Sc₃In₃Al₂N₈ in #156
functional: hybrid DFT (HSE06)
calculated maximum gap around the Fermi energy: 2.796 eV
calculated energy of the lowest unoccupied state relative to the highest occupied state: 2.796 eV

SrGaSiH in #156, Sn_Ga defect, 1/9 substitution
functional: SevenNet-0 (machine-learned potential)
energy of substitution: 0.6 eV

AuZn in P213, (001) surface, 5.0 Å film
functional: HISS+SOC
remark: doubtful: it includes the strain energy of another functional's geometry
surface formation energy: 0.9 J m⁻²

BaInP in #62
functional: DFT (LDA)
density of states within about 0.4 eV of the Fermi energy: 0.218 states/eV per atom

α-GeSe, O_Se defect, 1/16 substitution
functional: r²SCAN+rVV10
energy of substitution: -1.2 eV

ZrW₄Mo₅ in #123, (101) facet, thickness t = 12.4 Å
functional: DFT (PBEsol)
density of states within about 0.2 eV of the Fermi energy: 0.783 states/eV per atom

Sr₂N₂F in #15, (010) facet, thickness t = 8.4 Å
functional: DFT (r2SCAN)
surface formation energy: 0.8 J m⁻²

BeHgZnTe₃ in #44, (010) facet, thickness t = 6.4 Å
functional: hybrid DFT (HSE06)
calculated band gap E_g: 1.8 eV

FeCo₈ in #139, (100) facet, thickness t = 14.8 Å
functional: DFT (PBEsol)
mean nearest-neighbour distance: 2.395 Å
slab thickness between the outermost nuclei: 13.31 Å
minimum interatomic distance: 2.329 Å

SnGeO4 in C2/m, neutral O vacancy (next to 1 Ge and 2 Sn), 36-atom cell, from the pure elements
functional: hybrid DFT (HSE06)
E_f: 4.3 eV

Y₂NiZnO₆ in #148
functional: hybrid DFT (HSE06)
calculated smallest direct gap: 3.126 eV

Ti3Se5 in P-1, neutral Ti vacancy (site 4 of 4), 32-atom cell, Ti-rich
functional: DFT (LDA)
remark: doubtful: it includes the strain energy of another functional's geometry
E_f: 3.7 eV

AuAs₂OF₁₁ in #1, intermediate pair configuration
functional: HSE06+D3(BJ)
remark: doubtful: it includes the strain energy of another functional's geometry
pairwise interaction energy ΔE_int (positive = repulsive): -0.124 eV

In₃Ga₂P₃Sb₂ in #8, (010) facet, thickness t = 6.3 Å
functional: HISS
valence band maximum below the vacuum level: 5.6 eV

Ba₈Pt₃Pd₂ in #12, (110) facet, thickness t = 15.3 Å
functional: hybrid DFT (HSE06)
density of states within about 0.2 eV of the Fermi energy: 0.442 states/eV per atom

LaIrPtSi2 in P4/nmm, (100) surface, 8.4 Å film
functional: DFT (r2SCAN)
surface formation energy: 1.6 J m⁻²

Zr₄FeRu₃Co₁₆ in #215
functional: DFT (r2SCAN)
total magnetic moment per atom: 1.3 μ_B/atom

In4GaP4As in I-4m2, (100) surface, 8.2 Å film
functional: DFT (PBEsol)
valence band maximum below the vacuum level: 5.1 eV

Rb₂MgFeH₆ in #164
functional: hybrid DFT (HSE06)
calculated smallest direct gap: 3.719 eV

Ca₂Mg₃Zn in #166
functional: r²SCAN+SOC
density of states within about 0.4 eV of the Fermi energy: 0.603 states/eV per atom

Sc2Ti2Sn2N in I4/mmm, (001) surface, 14.7 Å film
functional: DFT (LDA)
remark: doubtful: it includes the strain energy of another functional's geometry
surface formation energy: 0.8 J m⁻²

NiWO₄ in #14
functional: HSEsol
calculated band gap E_g: 1.1 eV
measured: NiWO4 (wolframite, P2/c): band gap 2.97 eV

CePtSi in #109
functional: DFT (r2SCAN)
cell volume per atom: 21 Å^3/atom

BaCu₂GaS₄ in #121
functional: optPBE-vdW
density of states within about 0.4 eV of the Fermi energy: 0.427 states/eV per atom